Relaxed structures from a DFT study of Ni on Al's site at the threading edge (a-type) dislocation in AlN (P63mc)

They can include metastable forms and reference structures, such as a clean host or a free molecule. Learned potentials proposed many of the starting structures, and made any amorphous part.

The defect in the dipole's cell (Al339N340Ni, charge -1, net moment 2 μB), relaxed in r2SCAN:
680
Lattice="26.4386 0 -0.0002 1.6211 26.9622 -0.0001 0 0 9.9566" pbc="T T T"
Ni 19.95 22.021 0.097
N 8.999 9.065 1.824
N 22.243 16.189 1.831
N 23.617 18.965 1.828
N 18.884 0.208 1.901
N 22.156 0.152 1.9
N 25.45 0.237 1.898
N 2.338 0.408 1.897
N 15.552 0.402 1.9
N 5.661 0.587 1.898
N 12.237 0.591 1.9
N 8.952 0.674 1.901
N 20.545 2.827 1.896
N 23.778 2.825 1.896
N 0.608 2.918 1.897
N 17.295 2.921 1.9
N 3.923 3.087 1.898
N 13.988 3.107 1.901
N 7.284 3.301 1.902
N 10.634 3.318 1.903
N 18.992 5.532 1.895
N 22.171 5.479 1.893
N 25.358 5.509 1.894
N 2.142 5.627 1.898
N 15.784 5.663 1.901
N 5.433 5.842 1.906
N 12.496 5.89 1.91
N 8.981 6.254 1.934
N 20.659 8.194 1.885
N 23.723 8.173 1.884
N 17.621 8.309 1.886
N 26.78 8.254 1.884
N 3.345 8.438 1.882
N 14.641 8.503 1.884
N 6.229 8.726 1.86
N 11.776 8.783 1.859
N 22.205 10.877 1.875
N 25.195 10.912 1.874
N 19.228 10.978 1.878
N 1.705 11.092 1.878
N 16.298 11.187 1.882
N 4.609 11.348 1.874
N 13.394 11.411 1.875
N 7.5 11.613 1.861
N 10.495 11.634 1.861
N 20.744 13.622 1.866
N 23.7 13.561 1.861
N 26.62 13.741 1.871
N 17.848 13.879 1.879
N 3.083 13.999 1.876
N 14.927 14.078 1.878
N 6.006 14.224 1.873
N 8.998 14.312 1.872
N 11.995 14.259 1.874
N 25.12 16.363 1.854
N 19.398 16.568 1.877
N 1.557 16.656 1.874
N 16.462 16.755 1.879
N 4.493 16.865 1.877
N 13.509 16.914 1.879
N 7.487 16.978 1.878
N 10.507 16.993 1.878
N 21.061 19.212 1.863
N 26.383 19.299 1.864
N 18.089 19.415 1.878
N 2.887 19.497 1.876
N 5.915 19.623 1.881
N 15.096 19.563 1.881
N 8.982 19.678 1.883
N 12.051 19.657 1.883
N 24.026 21.768 1.898
N 27.366 22.025 1.89
N 4.166 22.2 1.889
N 16.867 22.155 1.892
N 7.363 22.307 1.889
N 10.535 22.336 1.89
N 13.697 22.284 1.891
N 22.124 24.428 1.91
N 25.477 24.503 1.9
N 2.386 24.701 1.894
N 18.727 24.672 1.901
N 5.684 24.871 1.894
N 15.425 24.853 1.896
N 8.941 24.97 1.895
N 12.175 24.965 1.895
N 20.077 21.954 1.978
Al 22.248 17.911 2.439
Al 22.595 20.485 2.42
Al 25.81 21.029 2.449
Al 18.444 21.197 2.442
Al 18.906 2.012 2.475
Al 22.157 1.958 2.475
Al 25.426 2.036 2.475
Al 2.296 2.199 2.477
Al 15.607 2.193 2.477
Al 5.633 2.387 2.477
Al 12.281 2.393 2.478
Al 8.961 2.486 2.477
Al 20.57 4.623 2.478
Al 23.768 4.621 2.478
Al 0.552 4.71 2.479
Al 17.362 4.718 2.48
Al 3.824 4.873 2.482
Al 14.1 4.895 2.483
Al 7.176 5.086 2.505
Al 10.74 5.111 2.5
Al 19.103 7.328 2.482
Al 22.184 7.274 2.481
Al 25.276 7.303 2.482
Al 1.91 7.417 2.485
Al 16.056 7.457 2.485
Al 4.916 7.608 2.487
Al 13.077 7.653 2.487
Al 7.758 7.916 2.491
Al 10.269 7.956 2.498
Al 20.689 9.986 2.48
Al 23.709 9.963 2.479
Al 26.72 10.046 2.48
Al 17.702 10.108 2.482
Al 3.24 10.235 2.48
Al 14.768 10.306 2.48
Al 6.143 10.504 2.476
Al 11.871 10.556 2.478
Al 9.004 10.763 2.476
Al 22.206 12.656 2.474
Al 25.202 12.691 2.475
Al 19.232 12.768 2.477
Al 1.703 12.885 2.477
Al 16.326 12.993 2.478
Al 4.61 13.138 2.477
Al 13.409 13.2 2.478
Al 7.522 13.365 2.48
Al 10.487 13.385 2.48
Al 23.717 15.32 2.467
Al 20.729 15.394 2.47
Al 26.632 15.526 2.471
Al 17.871 15.691 2.474
Al 3.085 15.795 2.476
Al 14.944 15.875 2.478
Al 6.018 16 2.479
Al 11.991 16.035 2.48
Al 9.001 16.083 2.48
Al 25.079 18.133 2.457
Al 19.515 18.399 2.462
Al 1.474 18.452 2.472
Al 16.556 18.555 2.474
Al 4.433 18.651 2.476
Al 13.554 18.702 2.476
Al 7.462 18.76 2.477
Al 10.514 18.776 2.477
Al 2.604 21.268 2.464
Al 5.795 21.405 2.471
Al 12.107 21.444 2.474
Al 15.255 21.351 2.466
Al 8.959 21.463 2.474
Al 23.817 23.577 2.46
Al 20.356 23.693 2.454
Al 27.201 23.805 2.466
Al 17.039 23.935 2.463
Al 4.074 23.983 2.47
Al 7.334 24.095 2.473
Al 10.557 24.126 2.474
Al 13.778 24.072 2.472
Al 22.129 26.255 2.469
Al 25.435 26.311 2.47
Al 2.329 26.49 2.473
Al 18.798 26.452 2.466
Al 15.483 26.644 2.473
Al 5.653 26.663 2.473
Al 8.943 26.768 2.474
Al 12.202 26.763 2.474
N 7.724 7.834 4.345
N 10.297 7.858 4.347
N 9.006 10.733 4.333
N 23.727 15.29 4.34
N 20.709 15.357 4.348
N 22.232 17.853 4.302
N 25.084 18.103 4.326
N 18.904 2.041 4.388
N 22.159 1.982 4.387
N 25.43 2.063 4.385
N 2.299 2.229 4.386
N 15.603 2.227 4.389
N 5.639 2.416 4.391
N 12.275 2.422 4.393
N 8.961 2.51 4.393
N 20.572 4.638 4.383
N 23.769 4.636 4.382
N 0.551 4.729 4.383
N 17.365 4.735 4.385
N 3.822 4.896 4.388
N 14.104 4.917 4.39
N 7.197 5.123 4.395
N 10.726 5.141 4.398
N 19.108 7.325 4.374
N 22.186 7.274 4.374
N 25.273 7.304 4.373
N 1.899 7.411 4.372
N 16.071 7.446 4.373
N 4.887 7.586 4.366
N 13.109 7.626 4.367
N 20.686 9.974 4.368
N 23.712 9.953 4.367
N 26.727 10.032 4.367
N 17.695 10.089 4.37
N 3.248 10.215 4.368
N 14.763 10.283 4.37
N 6.149 10.477 4.358
N 11.867 10.524 4.358
N 22.204 12.638 4.359
N 19.215 12.741 4.363
N 25.216 12.671 4.359
N 1.721 12.863 4.364
N 16.311 12.968 4.369
N 4.627 13.115 4.365
N 13.396 13.176 4.366
N 7.533 13.344 4.356
N 10.48 13.364 4.356
N 26.648 15.503 4.355
N 17.858 15.663 4.366
N 3.099 15.773 4.365
N 14.931 15.852 4.369
N 6.027 15.984 4.365
N 11.982 16.019 4.366
N 9.002 16.07 4.364
N 1.472 18.431 4.362
N 19.504 18.362 4.36
N 16.55 18.536 4.37
N 4.434 18.641 4.37
N 13.548 18.69 4.372
N 7.461 18.755 4.371
N 10.51 18.77 4.372
N 22.616 20.532 4.371
N 25.805 21.037 4.383
N 18.39 21.187 4.37
N 2.599 21.275 4.381
N 5.792 21.413 4.379
N 12.103 21.448 4.379
N 15.244 21.351 4.376
N 8.956 21.471 4.379
N 23.823 23.603 4.392
N 20.355 23.783 4.385
N 27.203 23.832 4.384
N 4.075 24.008 4.383
N 17.028 23.965 4.385
N 7.334 24.115 4.383
N 10.556 24.143 4.383
N 13.773 24.091 4.384
N 22.129 26.288 4.393
N 25.44 26.341 4.388
N 2.334 26.523 4.385
N 18.793 26.504 4.384
N 5.658 26.692 4.386
N 15.475 26.677 4.388
N 8.944 26.792 4.387
N 12.198 26.787 4.387
Al 5.424 5.85 4.943
Al 12.515 5.894 4.942
Al 8.994 6.309 4.864
Al 9.002 9.006 4.946
Al 23.569 18.925 4.928
Al 24.005 21.77 4.949
Al 18.878 0.231 4.964
Al 22.151 0.171 4.962
Al 25.449 0.262 4.962
Al 2.339 0.436 4.963
Al 15.552 0.428 4.966
Al 5.664 0.611 4.962
Al 12.24 0.61 4.963
Al 8.955 0.691 4.962
Al 20.544 2.842 4.964
Al 23.777 2.842 4.963
Al 0.607 2.941 4.962
Al 17.296 2.94 4.963
Al 3.923 3.113 4.961
Al 13.991 3.128 4.962
Al 7.286 3.328 4.955
Al 10.637 3.338 4.956
Al 18.997 5.539 4.963
Al 22.171 5.487 4.964
Al 25.353 5.52 4.963
Al 2.132 5.638 4.959
Al 15.797 5.67 4.959
Al 20.66 8.191 4.967
Al 23.722 8.172 4.967
Al 26.777 8.249 4.967
Al 17.624 8.3 4.968
Al 3.34 8.425 4.967
Al 14.649 8.486 4.968
Al 6.233 8.693 4.959
Al 11.773 8.744 4.96
Al 22.203 10.869 4.968
Al 25.201 10.903 4.968
Al 19.22 10.965 4.968
Al 1.715 11.076 4.967
Al 16.291 11.168 4.967
Al 4.622 11.326 4.965
Al 13.386 11.388 4.967
Al 7.514 11.585 4.964
Al 10.487 11.606 4.965
Al 23.704 13.548 4.965
Al 20.732 13.606 4.966
Al 26.632 13.726 4.964
Al 17.837 13.861 4.964
Al 3.098 13.979 4.965
Al 14.917 14.059 4.967
Al 6.021 14.205 4.967
Al 11.986 14.241 4.968
Al 9.001 14.297 4.966
Al 22.235 16.172 4.955
Al 25.118 16.348 4.957
Al 19.395 16.547 4.959
Al 1.562 16.637 4.963
Al 16.461 16.741 4.968
Al 4.499 16.85 4.968
Al 13.506 16.901 4.97
Al 7.49 16.969 4.969
Al 10.506 16.985 4.969
Al 21.093 19.138 4.981
Al 26.345 19.275 4.963
Al 18.109 19.404 4.973
Al 2.869 19.486 4.969
Al 5.908 19.62 4.969
Al 15.105 19.556 4.971
Al 8.981 19.677 4.969
Al 12.056 19.654 4.969
Al 27.351 22.038 4.959
Al 19.876 22.112 5.037
Al 4.159 22.213 4.965
Al 16.859 22.168 4.97
Al 7.362 22.318 4.966
Al 10.539 22.344 4.966
Al 13.705 22.29 4.967
Al 22.112 24.451 4.966
Al 25.469 24.526 4.96
Al 2.382 24.727 4.962
Al 18.715 24.719 4.975
Al 5.684 24.893 4.964
Al 15.429 24.872 4.965
Al 8.944 24.986 4.964
Al 12.179 24.979 4.964
N 6.229 8.726 6.838
N 11.776 8.783 6.837
N 8.999 9.065 6.802
N 7.5 11.613 6.839
N 10.495 11.634 6.839
N 20.744 13.622 6.843
N 23.699 13.561 6.839
N 26.62 13.74 6.848
N 8.998 14.312 6.85
N 22.242 16.19 6.811
N 25.121 16.36 6.831
N 23.622 18.946 6.788
N 26.383 19.298 6.844
N 18.089 19.414 6.847
N 19.997 21.998 6.821
N 22.154 0.15 6.877
N 18.881 0.206 6.881
N 25.45 0.237 6.876
N 2.338 0.408 6.875
N 15.551 0.404 6.878
N 5.661 0.587 6.877
N 12.237 0.592 6.878
N 8.951 0.674 6.879
N 20.544 2.826 6.875
N 23.778 2.824 6.874
N 0.608 2.918 6.875
N 17.295 2.921 6.878
N 3.923 3.087 6.877
N 13.988 3.107 6.879
N 7.284 3.301 6.88
N 10.634 3.318 6.882
N 18.992 5.532 6.874
N 22.171 5.479 6.871
N 25.357 5.509 6.872
N 2.142 5.627 6.877
N 15.784 5.663 6.88
N 5.433 5.842 6.884
N 12.496 5.89 6.888
N 8.981 6.254 6.912
N 20.659 8.194 6.863
N 23.723 8.173 6.862
N 17.621 8.31 6.865
N 26.78 8.253 6.863
N 3.345 8.438 6.86
N 14.641 8.503 6.862
N 22.205 10.877 6.853
N 25.195 10.912 6.853
N 19.228 10.979 6.856
N 1.706 11.091 6.856
N 16.299 11.187 6.86
N 4.609 11.347 6.853
N 13.395 11.411 6.853
N 17.849 13.881 6.858
N 3.083 13.999 6.855
N 14.927 14.078 6.856
N 6.006 14.224 6.851
N 11.995 14.259 6.852
N 19.399 16.571 6.854
N 1.558 16.655 6.852
N 16.463 16.756 6.855
N 4.493 16.865 6.855
N 13.509 16.914 6.857
N 7.487 16.978 6.856
N 10.507 16.993 6.856
N 21.064 19.223 6.854
N 2.888 19.497 6.854
N 5.915 19.623 6.859
N 15.095 19.564 6.86
N 8.982 19.678 6.861
N 12.051 19.657 6.861
N 24.038 21.765 6.869
N 27.37 22.026 6.865
N 4.168 22.2 6.867
N 16.854 22.158 6.86
N 7.363 22.307 6.867
N 10.535 22.336 6.867
N 13.695 22.284 6.867
N 22.125 24.419 6.882
N 25.478 24.502 6.878
N 2.387 24.702 6.872
N 18.714 24.68 6.876
N 5.685 24.871 6.872
N 15.421 24.855 6.873
N 8.94 24.97 6.873
N 12.173 24.965 6.873
Al 23.717 15.32 7.446
Al 20.728 15.395 7.45
Al 26.633 15.524 7.45
Al 22.247 17.909 7.428
Al 25.083 18.128 7.437
Al 22.669 20.461 7.419
Al 25.824 21.031 7.431
Al 18.426 21.195 7.449
Al 2.606 21.268 7.443
Al 5.795 21.405 7.449
Al 23.822 23.575 7.443
Al 27.203 23.805 7.445
Al 17.029 23.936 7.449
Al 4.074 23.984 7.448
Al 25.434 26.31 7.449
Al 18.905 2.011 7.456
Al 22.156 1.956 7.454
Al 25.425 2.035 7.454
Al 2.296 2.199 7.455
Al 15.607 2.193 7.458
Al 5.633 2.387 7.455
Al 12.281 2.393 7.456
Al 8.961 2.486 7.456
Al 20.569 4.623 7.457
Al 23.767 4.62 7.456
Al 0.552 4.71 7.458
Al 17.362 4.717 7.459
Al 3.824 4.873 7.461
Al 14.1 4.896 7.462
Al 7.176 5.086 7.483
Al 10.74 5.111 7.478
Al 19.103 7.328 7.461
Al 22.184 7.273 7.459
Al 25.276 7.303 7.46
Al 1.91 7.417 7.463
Al 16.056 7.457 7.464
Al 4.916 7.608 7.465
Al 13.077 7.654 7.466
Al 7.758 7.916 7.469
Al 10.269 7.956 7.476
Al 20.689 9.986 7.458
Al 23.709 9.963 7.457
Al 26.72 10.045 7.459
Al 17.702 10.108 7.46
Al 3.24 10.235 7.458
Al 14.768 10.307 7.459
Al 6.143 10.504 7.455
Al 11.871 10.556 7.456
Al 9.004 10.763 7.454
Al 22.206 12.656 7.452
Al 25.202 12.691 7.454
Al 19.232 12.768 7.456
Al 1.703 12.885 7.455
Al 16.326 12.994 7.456
Al 4.61 13.138 7.455
Al 13.41 13.2 7.457
Al 7.522 13.365 7.458
Al 10.487 13.385 7.459
Al 17.871 15.693 7.453
Al 3.085 15.794 7.454
Al 14.944 15.875 7.456
Al 6.018 16 7.458
Al 11.991 16.035 7.458
Al 9.001 16.083 7.458
Al 19.512 18.403 7.451
Al 1.476 18.452 7.451
Al 16.557 18.556 7.456
Al 4.434 18.651 7.454
Al 13.554 18.702 7.456
Al 7.462 18.76 7.456
Al 10.514 18.776 7.456
Al 12.106 21.444 7.452
Al 15.251 21.352 7.454
Al 8.958 21.463 7.452
Al 20.351 23.684 7.465
Al 7.334 24.095 7.451
Al 10.557 24.126 7.452
Al 13.776 24.072 7.451
Al 22.128 26.249 7.453
Al 2.33 26.49 7.451
Al 18.796 26.452 7.463
Al 15.482 26.645 7.453
Al 5.653 26.663 7.451
Al 8.942 26.768 7.452
Al 12.201 26.763 7.453
N 1.899 7.411 9.35
N 4.887 7.586 9.344
N 13.109 7.625 9.346
N 7.724 7.834 9.324
N 10.297 7.858 9.326
N 20.686 9.974 9.346
N 23.712 9.953 9.345
N 26.727 10.032 9.345
N 17.695 10.088 9.348
N 3.248 10.215 9.346
N 14.764 10.283 9.348
N 6.149 10.477 9.337
N 11.867 10.524 9.336
N 9.006 10.733 9.311
N 22.204 12.639 9.337
N 19.215 12.741 9.341
N 25.214 12.673 9.337
N 1.721 12.863 9.343
N 16.312 12.967 9.347
N 4.627 13.115 9.343
N 13.395 13.175 9.344
N 7.533 13.344 9.334
N 10.48 13.364 9.334
N 23.724 15.294 9.319
N 20.708 15.358 9.326
N 26.648 15.502 9.334
N 17.859 15.662 9.345
N 3.099 15.772 9.344
N 14.929 15.849 9.347
N 6.027 15.984 9.343
N 11.982 16.018 9.344
N 9.001 16.07 9.343
N 22.22 17.867 9.287
N 25.084 18.1 9.307
N 1.474 18.431 9.34
N 19.5 18.362 9.341
N 16.542 18.526 9.35
N 4.434 18.64 9.348
N 7.461 18.755 9.35
N 22.686 20.514 9.339
N 18.321 21.156 9.332
N 18.903 2.037 9.367
N 22.161 1.983 9.365
N 25.431 2.063 9.364
N 2.3 2.23 9.365
N 15.603 2.222 9.368
N 5.639 2.417 9.37
N 12.275 2.422 9.372
N 8.961 2.51 9.371
N 20.571 4.637 9.361
N 23.769 4.637 9.36
N 0.551 4.729 9.361
N 17.365 4.733 9.364
N 3.822 4.896 9.366
N 14.104 4.916 9.369
N 7.197 5.124 9.373
N 10.727 5.141 9.376
N 19.108 7.324 9.353
N 22.186 7.274 9.352
N 25.273 7.304 9.352
N 16.071 7.445 9.352
N 13.545 18.69 9.351
N 10.51 18.77 9.35
N 25.821 21.041 9.363
N 2.602 21.275 9.359
N 5.792 21.414 9.358
N 12.099 21.449 9.357
N 15.232 21.354 9.36
N 8.955 21.471 9.357
N 23.832 23.601 9.371
N 20.377 23.825 9.354
N 27.207 23.833 9.362
N 4.076 24.008 9.361
N 17.022 23.964 9.364
N 7.334 24.115 9.361
N 10.555 24.143 9.361
N 13.77 24.092 9.363
N 22.139 26.292 9.372
N 25.442 26.341 9.366
N 2.335 26.524 9.363
N 18.789 26.489 9.373
N 5.658 26.693 9.365
N 15.474 26.676 9.367
N 8.944 26.792 9.365
N 12.197 26.787 9.366
Al 8.994 6.309 9.843
Al 18.877 0.219 9.938
Al 22.153 0.171 9.94
Al 25.45 0.263 9.94
Al 2.339 0.437 9.941
Al 15.556 0.418 9.943
Al 5.664 0.611 9.941
Al 12.241 0.609 9.941
Al 8.955 0.691 9.94
Al 20.543 2.839 9.942
Al 23.778 2.842 9.941
Al 0.607 2.941 9.941
Al 17.296 2.936 9.941
Al 3.923 3.113 9.939
Al 13.992 3.125 9.94
Al 7.286 3.328 9.933
Al 10.637 3.338 9.934
Al 18.997 5.538 9.941
Al 22.171 5.487 9.942
Al 25.353 5.52 9.941
Al 2.132 5.639 9.937
Al 15.797 5.669 9.937
Al 5.424 5.851 9.921
Al 12.516 5.894 9.92
Al 20.66 8.191 9.945
Al 23.722 8.172 9.945
Al 26.777 8.25 9.945
Al 17.624 8.3 9.946
Al 3.34 8.425 9.946
Al 14.649 8.485 9.946
Al 6.233 8.694 9.937
Al 11.773 8.744 9.938
Al 9.002 9.006 9.924
Al 22.203 10.869 9.946
Al 25.2 10.903 9.946
Al 19.22 10.965 9.946
Al 1.715 11.076 9.945
Al 16.291 11.168 9.945
Al 4.622 11.326 9.944
Al 13.385 11.387 9.945
Al 7.514 11.585 9.942
Al 10.487 11.606 9.943
Al 20.733 13.608 9.944
Al 23.702 13.551 9.943
Al 26.632 13.726 9.943
Al 17.838 13.862 9.942
Al 3.098 13.979 9.943
Al 14.916 14.058 9.946
Al 6.021 14.205 9.945
Al 11.986 14.241 9.946
Al 9.001 14.297 9.945
Al 22.231 16.182 9.932
Al 25.118 16.347 9.936
Al 1.562 16.636 9.941
Al 19.397 16.553 9.937
Al 16.459 16.738 9.946
Al 4.499 16.85 9.946
Al 13.506 16.9 9.947
Al 7.49 16.969 9.947
Al 10.506 16.985 9.947
Al 23.57 18.919 9.922
Al 21.083 19.201 9.939
Al 26.346 19.276 9.94
Al 18.102 19.408 9.949
Al 2.87 19.486 9.947
Al 5.908 19.62 9.948
Al 15.105 19.558 9.946
Al 8.981 19.678 9.947
Al 12.055 19.655 9.947
Al 24.018 21.768 9.932
Al 27.357 22.039 9.94
Al 4.161 22.214 9.943
Al 16.876 22.163 9.946
Al 7.362 22.318 9.944
Al 10.538 22.345 9.945
Al 13.702 22.291 9.946
Al 22.103 24.443 9.94
Al 25.471 24.526 9.938
Al 2.383 24.728 9.941
Al 18.748 24.662 9.945
Al 5.685 24.893 9.942
Al 15.433 24.868 9.942
Al 8.943 24.987 9.943
Al 12.179 24.98 9.943
